Q: What does EAM (force field) give for PdTa4 (I4/m, tetragonal)?
A: The atomic volume is 17.9 Å3/atom.

Q: What does HSE12 give for ordered GeSe0.25Te0.75 (Cm, monoclinic) (-2.4% biaxial strain in the (001) plane)?
A: The calculated minimum direct band gap is 1.014 eV.

Task: estimate the HSE06 result for HfTiRh6 (P4/mmm) (-2.4% biaxial strain in the (001) plane).
Answer: calculated energy gap 0.00 eV

Task: estimate the r2SCAN result for Mg2SeS (P-4m2) (-1% uniaxial strain along [100]).
Answer: calculated minimum direct band gap 3.441 eV

Q: What does r2SCAN+D3(BJ) give for C4HN5 (P21/c, monoclinic) (+1% uniaxial strain along [100])?
A: The m_h* (harmonic average over directions) is 5.677 m₀.

Q: What does HSE06 give for C11b Ge2Mo (+3% uniaxial strain along [100])?
A: The N(E) within ~0.2 eV of E_F is 0.059 states/eV per atom.

Q: What does SCAN+rVV10 give for C3Ta2V2 (R3m, rhombohedral) (remark: doubtful: it includes the strain energy of another functional's geometry)?
A: The enthalpy of formation is -0.52 eV atom⁻¹.

Q: What does r2SCAN give for Cl2HgPb2Se2 (C2/m, monoclinic) (on the lattice of Pb2HgS2Cl2)?
A: The calculated energy gap is 1.98 eV.